{"compound": "VNa3OS3", "space_group": "Cmc2_1, #36", "method": "r2SCAN (on a learned potential's structures, which DFT didn't relax again where its forces were small, with any size correction from that potential's own relaxations)", "Em (Na vacancy, 3D) [eV]": 0.78}
{"compound": "cryolite (sodium hexafluoroaluminate)", "system": "ion: Na, by: vacancy, directions: 3", "method": "r2SCAN (on a learned potential's structures, which DFT didn't relax again where its forces were small, with any size correction from that potential's own relaxations)", "Em (Na vacancy, 3D) [eV]": 0.50}
{"compound": "sodium thioarsenate (Na3AsS4)", "space_group": "P-42_1c, #114", "system": "ion: Na, by: vacancy, directions: 3", "method": "PBEsol (on a learned potential's structures, which DFT didn't relax again where its forces were small, with any size correction from that potential's own relaxations)", "Em (Na vacancy, 3D) [eV]": 0.05}
{"compound": "Na2MgAlF7", "space_group": "Imma", "method": "r2SCAN (on a learned potential's structures, which DFT didn't relax again where its forces were small, with any size correction from that potential's own relaxations)", "Em (Na vacancy, 3D) [eV]": 0.58}